Calculated properties

binary-encounter-Bethe (BEB) theory on G0W0 levels//ωB97X-D3(BJ) predicts that gaseous Co(CO)2(NO)(OH2) (name: aquadicarbonyl(nitrosyl)cobalt) (remark: not checked against measurements; spin-contaminated) has an electron-impact ionization rate coefficient (Maxwellian electrons, kT = 2 eV) of 6.2e-16 m³/s, an electron-impact ionization rate coefficient (Maxwellian electrons, kT = 3 eV) of 3.6e-15 m³/s, an electron-impact ionization rate coefficient (Maxwellian electrons, kT = 5 eV) of 2e-14 m³/s and an electron-impact ionization rate coefficient (Maxwellian electrons, kT = 10 eV) of 9.8e-14 m³/s. binary-encounter-Bethe (BEB) theory on Hartree-Fock orbitals with an ωB97M-V threshold predicts that gaseous Te2 (name: ditellurium) (remark: not checked against measurements; its ionization threshold is unsure) has an electron-impact ionization rate coefficient (Maxwellian electrons, kT = 2 eV) of 1.3e-15 m³/s and an electron-impact ionization rate coefficient (Maxwellian electrons, kT = 3 eV) of 7.2e-15 m³/s. binary-encounter-Bethe (BEB) theory on G0W0 levels//ωB97X-D3(BJ) predicts that gaseous Zr(CH2Ph)Cl3 (name: (benzyl)trichlorozirconium) (remark: not checked against measurements) has an electron-impact ionization rate coefficient (Maxwellian electrons, kT = 2 eV) of 8.7e-16 m³/s, an electron-impact ionization rate coefficient (Maxwellian electrons, kT = 3 eV) of 7e-15 m³/s, an electron-impact ionization rate coefficient (Maxwellian electrons, kT = 5 eV) of 4.5e-14 m³/s and an electron-impact ionization rate coefficient (Maxwellian electrons, kT = 10 eV) of 2.3e-13 m³/s. binary-encounter-Bethe (BEB) theory on G0W0 levels//ωB97X-D3(BJ) gives gaseous Rh(N2) (name: (dinitrogen)rhodium) (remark: not checked against measurements) an electron-impact ionization rate coefficient (Maxwellian electrons, kT = 2 eV) of 1.2e-15 m³/s, an electron-impact ionization rate coefficient (Maxwellian electrons, kT = 3 eV) of 6e-15 m³/s, an electron-impact ionization rate coefficient (Maxwellian electrons, kT = 5 eV) of 2.6e-14 m³/s and an electron-impact ionization rate coefficient (Maxwellian electrons, kT = 10 eV) of 9.9e-14 m³/s. binary-encounter-Bethe (BEB) theory on Hartree-Fock orbitals with an ωB97M-V threshold predicts that gaseous Ir(OH) (name: hydroxoiridium) (remark: not checked against measurements; its ionization threshold is unsure) has an electron-impact ionization rate coefficient (Maxwellian electrons, kT = 2 eV) of 4e-16 m³/s and an electron-impact ionization rate coefficient (Maxwellian electrons, kT = 3 eV) of 2.7e-15 m³/s. binary-encounter-Bethe (BEB) theory on G0W0 levels//ωB97X-D3(BJ) predicts that gaseous GaBr3(OMe2) (name: tribromo(dimethyl ether)gallium) (remark: not checked against measurements) has an electron-impact ionization rate coefficient (Maxwellian electrons, kT = 2 eV) of 7e-16 m³/s, an electron-impact ionization rate coefficient (Maxwellian electrons, kT = 3 eV) of 5.7e-15 m³/s, an electron-impact ionization rate coefficient (Maxwellian electrons, kT = 5 eV) of 3.6e-14 m³/s and an electron-impact ionization rate coefficient (Maxwellian electrons, kT = 10 eV) of 1.7e-13 m³/s. binary-encounter-Bethe (BEB) theory on G0W0 levels//ωB97X-D3(BJ) predicts that gaseous TaF4(NHMe) (name: tetrafluoro(methylamido)tantalum) (remark: not checked against measurements) has an electron-impact ionization rate coefficient (Maxwellian electrons, kT = 2 eV) of 1e-16 m³/s, an electron-impact ionization rate coefficient (Maxwellian electrons, kT = 3 eV) of 1.1e-15 m³/s, an electron-impact ionization rate coefficient (Maxwellian electrons, kT = 5 eV) of 1e-14 m³/s and an electron-impact ionization rate coefficient (Maxwellian electrons, kT = 10 eV) of 6.8e-14 m³/s. binary-encounter-Bethe (BEB) theory on G0W0 levels//ωB97X-D3(BJ) gives gaseous In(iPr-fmd)2 (name: bis(N,N'-diisopropylformamidinato)indium) (remark: not checked against measurements) an electron-impact ionization rate coefficient (Maxwellian electrons, kT = 2 eV) of 2.3e-15 m³/s, an electron-impact ionization rate coefficient (Maxwellian electrons, kT = 3 eV) of 1.4e-14 m³/s, an electron-impact ionization rate coefficient (Maxwellian electrons, kT = 5 eV) of 8e-14 m³/s and an electron-impact ionization rate coefficient (Maxwellian electrons, kT = 10 eV) of 3.9e-13 m³/s.